WC predicts that Hf$_4$CN$_3$ (Pm$\bar{3}$m) has a density of states within about 0.4 eV of the Fermi level of 0.261 states/eV per atom.